- B1 magnesium telluride: r²SCAN net magnetic moment μ 0.00 Bohr magnetons per atom
- CuNiGa4S8 (space group C2): r²SCAN net magnetic moment μ 0.00 Bohr magnetons per atom
- Ti4Ta5C8F2 (space group No. 164): r²SCAN+rVV10 net magnetic moment μ 0.00 Bohr magnetons per atom
- LiCaAuC4 (space group No. 5): r²SCAN net magnetic moment μ 0.00 Bohr magnetons per atom
- LiCa2OsO6 (space group No. 14): r²SCAN net magnetic moment μ 0.10 Bohr magnetons per atom
- Ni5Ga3 (space group Pmm2): r²SCAN net magnetic moment μ 0.00 Bohr magnetons per atom
- NbIrGe (space group No. 62): GGA-PBE net magnetic moment μ 0.00 Bohr magnetons per atom
- U6Si5 (space group No. 12): r²SCAN net magnetic moment μ 0.00 Bohr magnetons per atom
- Cs3NaSn4 (space group No. 63): r²SCAN net magnetic moment μ 0.00 Bohr magnetons per atom
- SrGeN2 (space group No. 119): r²SCAN net magnetic moment μ 0.00 Bohr magnetons per atom
- LiMnOF2 (space group Cc): r²SCAN net magnetic moment μ 0.00 Bohr magnetons per atom
- Au(BF4)F (space group No. 85): r²SCAN net magnetic moment μ 0.00 Bohr magnetons per atom
- PbTiMoO6 (space group No. 149): r²SCAN net magnetic moment μ 0.00 Bohr magnetons per atom
- NiIr5Si4 (space group No. 156): r²SCAN net magnetic moment μ 0.00 Bohr magnetons per atom
- V2MoN3 (space group P63/mmc): GGA-PBE net magnetic moment μ 0.00 Bohr magnetons per atom
- yttrium(III) fluoride (space group No. 185): r²SCAN0 net magnetic moment μ 0.00 Bohr magnetons per atom